Q: What does r2SCAN give for CHfNZr (space group P3m1, No. 156) (uniaxially strained by -2.4% along [1-100])?
A: The lattice constant a is 3.154 Å, the lattice constant c is 5.545 Å, the density is 10.12 g/cm³, the mean distance to the nearest neighbour is 2.262 Å, the shortest distance from C to its first shell of neighbours is 2.255 Å and the longest distance from C to its first shell of neighbours is 2.304 Å.